First-principles data

(100)-oriented t-ZrO₂ (P42/nmc) between two rhodium (110) electrodes shorted together, d = 8 cation planes, strain-clamped to the polar phase, pseudocubic (pc) setting, in-plane 4-fold axis along the polar phase's long axis, fcc Rh coherently strained to it, sharp single-domain model; PBEsol with a finer k-mesh on r²SCAN+rVV10 geometries (remark: the same calculation in HSE06 missed its lab check); electron barrier (mean of both interfaces) 1.50 eV; hole barrier (mean of both interfaces) 2.53 eV
wurtzite Al₀.₆₇Sc₀.₃₃N(0001) thin-film capacitor with its top and bottom Mo(110) electrodes shorted together, 8 cation planes thick, ordered alloy with zigzag chains of the rarer cation, bcc Mo strained to fit the film, single domain, with In in place of all the outermost cations at its top interface, polarized toward the top interface; PBEsol with a finer k-mesh on r²SCAN+rVV10 geometries (remark: the same calculation in HSE06 missed its lab check; an interface reacted); electron barrier (interface that the polarization points away from) 0.66 eV; electron barrier (interface that the polarization points toward) 0.86 eV; hole barrier (interface that the polarization points away from) 2.09 eV; hole barrier (interface that the polarization points toward) 1.90 eV